Q: What does r2SCAN give for Rb4Li4Cu2Ga2Se5S3 (C2)?
A: The density is 3.99 g/cm³, the energy above competing phases is 28 meV/atom and the cohesive energy is 3.38 eV/atom.

Task: estimate the r2SCAN+rVV10 result for BaMgIr (P4/nmm).
Answer: calculated band gap 0.00 eV

As measured, InPO4 (orthorhombic, Cmcm) has a band gap of 4.5 eV.
Task: estimate the HSE06 result for indium orthophosphate (I41/amd, no. 141).
Answer: calculated least direct gap 5.25 eV and calculated band gap with spin-orbit coupling 5.24 eV

Q: What does r2SCAN give for Pd3Ni18Ta7 (P21/m, no. 11)?
A: The density is 12.51 g/cm³, the energy above competing phases is 35 meV/atom, the cohesive energy is 5.75 eV/atom and the states at Fermi level is 0.35 per eV per atom.

Q: What does r2SCANh give for CdSb32O47 (P1, no. 1)?
A: The formation energy is -1.32 eV per atom.

Q: What does r2SCAN+rVV10 give for BaCd4Al12Se9S12 (Cm)?
A: The shear modulus is 20 GPa and the Young's modulus is 50 GPa.

Task: estimate the r2SCAN result for Nb2Mg2C (P-3m1, no. 164).
Answer: shear modulus 63 GPa and Young's modulus 156 GPa

Q: What does r2SCAN give for ZnCu6Ni8 (P-3m1, no. 164)?
A: The bulk modulus is 187 GPa.

Q: What does HSE06+D3 give for Mo17NiS36 (Amm2, no. 38)?
A: The calculated band gap is 0.46 eV.

Q: What does HSE06 give for KReN2 (P63/mmc)?
A: The calculated least direct gap is 2.31 eV and the calculated band gap with spin-orbit coupling is 0.27 eV.

Task: estimate the r2SCAN+rVV10 result for Sr3Se2Br2 (R-3m, no. 166).
Answer: density 4.19 g/cm³, energy above competing phases 30 meV/atom and cohesive energy 4.40 eV/atom

Task: estimate the r2SCAN+U result for Li3Fe5O8 (P21/m).
Answer: formation energy -1.80 eV per atom